| Formula | Symmetry | Method | K_0 [GPa] | experiment |
|---|---|---|---|---|
| villiaumite (sodium fluoride) | - | PBEsol | 49 | bulk modulus 46.48 GPa (298 K, isothermal) |
| Ga2 Ni3 Y1 | Cmmm | PET-OMat-S (machine-learned potential) | 124 | - |
| Cu1 Mg5 Y1 | P4/mmm | PET-OMat-S (machine-learned potential) | 41 | - |
| C1 Y3 Zn1 | Pm-3m | MACE-MPA-0 (machine-learned potential) | 68 | - |